Calculated properties

zinc-blende InP (F-43m, no. 216), (P_In + Si_In) complex, charge +2, spin 1/2, about Cs symmetry, nucleus: P with 1 P at 2.25 Å and 3 In at 2.63 to 2.66 Å, 4.29 Å from the atom with the most spin by HSE06 (remark: the isotropic part lacks core polarization) -> isotropic hfcc a(³¹P) 68.7 MHz, b(³¹P) (A∥ = a + 2b) 23.2 MHz
3C-GaP, P_Ga, charge -1, spin 1/2, about C3v symmetry, nucleus: P with 3 Ga at 2.32 Å, 3.2 Å from the atom with the most spin by DD-PBE0 on HSE06 geometries (remark: the isotropic part lacks core polarization) -> isotropic hfcc a(³¹P) 29.2 MHz, b(³¹P) (A∥ = a + 2b) 5.24 MHz